Computed values

Calculations on Mg2HgZn3Te6 [P3m1] with PBEsol (remark: without LO-TO splitting) yield a highest-frequency Γ mode without LO–TO splitting of 284 cm-1.
Calculations on Mn2CoSn3 [Cmmm] with r2SCAN (remark: without LO-TO splitting) yield a highest-frequency Γ mode without LO–TO splitting of 268 cm-1.